crystal  symmetry  theory  mean phonon frequency (Ta) [cm-1]  mean phonon frequency (Sb) [cm-1]  mean phonon frequency (F) [cm-1]
F10SbTa  P-1, No. 2  r²SCAN+rVV10  173  247  329